Computed values

Formula & Symmetry & Method & Density ρ [g/cm³] & E_hull (compound itself excluded from the hull) [meV/atom] & Atomization energy per atom [eV per atom] \\
\hline
I3PbRb & Cmcm & r2SCAN+rVV10 & 5.21 & 7 & 2.80 \\